DFT results

Calculations on the reaction BH3(g) → BH2* + H* (dissociative adsorption) at two neighbouring rebonded atoms at a step's foot (bare Si and bare Si) on clean vicinal Si(001)-2×1 with rebonded SB steps (slab model with a 4.73 nm² lateral cell) with r2SCAN+rVV10 (remark: other bonds change too; the steps were kept buckled, though a level form with spins is lower in some methods) yield a ΔZPE_ads before reaction of 0.06 eV.